crystal, symmetry, case, method, remark, result
rhombohedral Sc₄IrCu₂Al, R-3m, "(10-10) face, 4.0-Å-thick slab", DFT-PBEsol, -, surface energy σ 1.7 J m-2
monoclinic Ag₂HgSiOTeSe₂, Cm, -, DFT-HSE06, -, average volume per atom 25 A^3/atom
orthorhombic IrNi₅, Amm2, "(010) face, 5.1-Å-thick slab", DFT (LDA), -, total magnetic moment per atom 0.7 Bohr magnetons per atom
tetragonal ScPd₂Cu, I4/mmm, "(100) face, 8.0-Å-thick slab", DFT (LDA), doubtful, average DOS within approximately ±0.2 eV of the Fermi level 0.506 states/eV per atom
tetragonal ordered KLiSe₀.₅Te₀.₅, P4mm, "neutral Te_Se center, periodic cell with 48 atoms", DD-r²SCANH, -, theoretical maximum bandgap in the neighbourhood of the Fermi energy 4.314 eV; theoretical highest occupied to lowest unoccupied eigenvalue gap 4.314 eV
tetragonal WRu₂Si, P4/mmm, "(110) face, 4.0-Å-thick slab", r²SCAN+SOC, -, average DOS within approximately ±0.2 eV of the Fermi level 1.029 states/eV per atom
tetragonal SrAc₂S₂H₄, I4/mmm, -, DFT-PBEsol, -, average volume per atom 18 A^3/atom
Mg5Y, P4/mmm, "(101) surface, 6.7 Å film", r²SCAN+D3(BJ), -, work function φ 3.6 eV
wurtzite GaAs, P63mc, "Hf substituting for Ga, 4.17% Hf", HISS, doubtful, M_tot per cell 1 μB; largest on-site spin moment 0.035 μB
Pt3Cu8, C2/m, "Al substituting for Pt (next to 11 Cu and 1 Pt), 1 in 9", DFT-PBEsol, -, average DOS within approximately ±0.4 eV of the Fermi level 0.358 states/eV per atom
rhombohedral ZrS₂, R-3m, "two-dimensional (2D) nanosheet, number of layers: 2", r²SCAN+D3(BJ)-ATM, -, harmonic average of the effective mass of holes over crystal directions 0.286 mₑ
Pd9Te16N2, P1, middle pair, N12, doubtful: it includes the strain energy of another functional's geometry, pairwise interaction energy ΔE_int (positive = repulsive) -0.593 eV
CuIn3, P21/m, "(110) surface, 7.1 Å film", DFT-PBEsol, -, work function φ 4.0 eV
monoclinic Hf₃CoGa₃, C2/m, "(001) face, 12.4-Å-thick slab", BEEF-vdW, doubtful: it includes the strain energy of another functional's geometry, surface energy σ 2.0 J m-2
orthorhombic ordered Cs₀.₅K₀.₅MgSb₀.₅As₀.₅, Imm2, -, AM05, -, average volume per atom 32 A^3/atom
monoclinic Ti₂NiP, P2₁/m, "(100) face, 9.1-Å-thick slab", DFT-PBEsol, -, work function φ 4.3 eV